Calculated properties

N12 gives CaZrGe2O7 in C2 a mean electronic dielectric constant ε_∞ of 3.516 and a long-wavelength refractive index n_∞ averaged over polarisation directions of 1.875.

PBEsol+D3(BJ) predicts that Rb4HIBr2 in P2/m has a mean electronic dielectric constant ε_∞ of 2.685 and a long-wavelength refractive index n_∞ averaged over polarisation directions of 1.639.

PBEsol gives ordered CsBaAs0.5Sb0.5 in P4mm (2 GPa) (remark: doubtful) a mean electronic dielectric constant ε_∞ of 7.688 and a long-wavelength refractive index n_∞ averaged over polarisation directions of 2.773.

r2SCAN+D4 predicts that BaCa2I2Br4 in C2 has a mean electronic dielectric constant ε_∞ of 3.088 and a long-wavelength refractive index n_∞ averaged over polarisation directions of 1.757.

r2SCAN predicts that RbKAgRhH6 in P3m1 has a mean electronic dielectric constant ε_∞ of 3.413, a long-wavelength refractive index n_∞ averaged over polarisation directions of 1.847 and a birefringence Δn (n_e − n_o) of 0.401.

LDA gives AgLiIn2Se4 in I-4 (remark: doubtful) a mean electronic dielectric constant ε_∞ of 8.351 and a long-wavelength refractive index n_∞ averaged over polarisation directions of 2.890.

PBEsol gives Mg2CdZn3O6 in P3m1 ((10-10)-plane biaxial strain: +1.6%, cell clamped out of plane) (remark: doubtful) a mean electronic dielectric constant ε_∞ of 4.946 and a long-wavelength refractive index n_∞ averaged over polarisation directions of 2.224.

r2SCAN+D3(BJ)-ATM gives ScAgF4 in P4/mmm a mean electronic dielectric constant ε_∞ of 2.879, a long-wavelength refractive index n_∞ averaged over polarisation directions of 1.697 and a birefringence Δn (n_e − n_o) of 0.013.

PBEsol gives CsLiS in R-3m (remark: doubtful) a mean electronic dielectric constant ε_∞ of 4.710 and a long-wavelength refractive index n_∞ averaged over polarisation directions of 2.170.

r2SCAN gives Cs2SrI3Cl in Immm a mean electronic dielectric constant ε_∞ of 2.735 and a long-wavelength refractive index n_∞ averaged over polarisation directions of 1.654.

r2SCAN+D3(BJ)-ATM predicts that ordered Ga0.4Sc0.4Al0.2N in R3m has a mean electronic dielectric constant ε_∞ of 7.882 and a long-wavelength refractive index n_∞ averaged over polarisation directions of 2.807.

r2SCAN+D3(BJ)-ATM gives ordered Cd0.2Zn0.8Se0.8Te0.2 in Cm a mean electronic dielectric constant ε_∞ of 6.787 and a long-wavelength refractive index n_∞ averaged over polarisation directions of 2.605.

PBEsol gives CaSiAs2 in I-42d (remark: doubtful) a mean electronic dielectric constant ε_∞ of 11.84 and a long-wavelength refractive index n_∞ averaged over polarisation directions of 3.441.

r2SCAN gives Sr2ZnPbTe4 in P2/m (remark: doubtful) a mean electronic dielectric constant ε_∞ of 9.021 and a long-wavelength refractive index n_∞ averaged over polarisation directions of 3.003.

r2SCAN+D3(BJ)-ATM predicts that BeZnTe2 in Pmn2_1 (uniaxial [001] strain of +2.4%, laterally clamped) has a mean electronic dielectric constant ε_∞ of 7.359 and a long-wavelength refractive index n_∞ averaged over polarisation directions of 2.713.

r2SCAN+D3(BJ)-ATM predicts that AgAlCl3Br in P1 (fixed AgGaCl3Br cell) has a mean electronic dielectric constant ε_∞ of 2.719 and a long-wavelength refractive index n_∞ averaged over polarisation directions of 1.649.